DFT results

tetragonal Mg3MnTe4 (space group P-4m2, tetragonal), (001) plane strained biaxially by +0.75% / MACE-MPA-0 (machine-learned potential) / strain energy: 0.441 meV atom⁻¹ / average in-plane stress (σxx + σyy)/2 (tensile > 0): 0.275 GPa